formula & theory & remark & ΔE$_r$ (each adsorbed species calculated separately) [eV] \\
\hline
the reaction Al(C2H5)3* + IrCl(CO)3* → Al(C2H5)3Cl* + Ir(CO)3* on Al/Ir-terminated IrAl(110) & rev-vdW-DF2 & this method puts whole depositions too far uphill; a bond is so stretched that an adsorbate may be little more than its pieces & -0.37 \\
the reaction cyclo[CH2CH2CHCHCH]* → CpH* + H* on Si-terminated tetragonal MoSi2(112) & RPBE//rev-vdW-DF2 & not checked against measurements; the surface itself rearranges & -0.25 \\